Calculated properties

With DFT-HSE06, we obtain for triclinic magnesium vanadium oxide (MgV4O10) [P-1] a calculated largest eigenvalue gap in the neighborhood of the Fermi level of 2.611 eV, a calculated energy of the lowest unoccupied state relative to the highest occupied state of 2.611 eV and a max. atomic spin moment ms of 0.798 Bohr magnetons.
With SOGGA11, we obtain for Y2Sc2BiTe3 [Cmmm] a ΔEf of -1.45 eV/atom.
With DFT-HSE06, we obtain for hexagonal intermetallic La3NiAl5 [P-62m] a compression modulus of 68 GPa.
With optPBE-vdW, we obtain for the hexagonal intermetallic La3Pd2NiSn3 (10-10) surface [P-62m] (19.7 Å thick) an electron work function of 3.01 eV.
With r2SCAN+rVV10, we obtain for a W dopant on a Ti site in hexagonal zirconium titanium antimonide (Zr3Ti2Sb3) [P63/mcm] (substitution level 1/8) a density of states within about 0.4 eV of the Fermi energy of 0.821 states/eV per atom.
With DFT-PBEsol, we obtain for a Ga dopant on a Sn site (site 2 of 2) in rhombohedral tin bismuth tantalum oxide (Sn2BiTaO6) [R3] (substitution level 1/8) (remark: doubtful) a calculated largest eigenvalue gap in the neighborhood of the Fermi level of 0.547 eV.
With DFT-r2SCAN, we obtain for monoclinic In6GaAs3Sb4 [Cm] a ΔEf of -0.28 eV/atom.
With HISS, we obtain for a freestanding sheet of monoclinic Hf2PtSe4Te2 [Cm] (layer number N = 1) a calculated E_gap of 1.01 eV.
Calculations on triclinic Pd4Se2Te5S [P1] with rVV10 (remark: doubtful: the cell and its end members may not have kept one structure) yield an excess enthalpy over a mechanical mixture of P21 Pd2SeS3 and P21 Pd2SeTe3 of 14.90 meV atom⁻¹.
With DFT-HSE06, we obtain for the (110) face of orthorhombic palladium telluride (Pd3Te2) [Cmcm] (7.4 Å thick) (remark: doubtful: it includes the strain energy of another functional's geometry) an E_surf of 0.57 J/m^2.
Calculations on the quaternary Heusler MnRhCoSn (110) surface [F-43m] (4.3 Å thick) with PBEsol+DMFT yield a maximum PM-phase persistent d-shell moment of 3.882 Bohr magnetons and an instantaneous d-shell moment (maximum over sites) of 3.986 Bohr magnetons.
With vdW-DF3-opt2, we obtain for a neutral N vacancy (site 3 of 4) in trigonal TaMo4CN4 [P3m1] (40-atom cell, μi = μi(pure element)) (remark: doubtful: it includes the strain energy of another functional's geometry) a formation energy of 1.50 eV.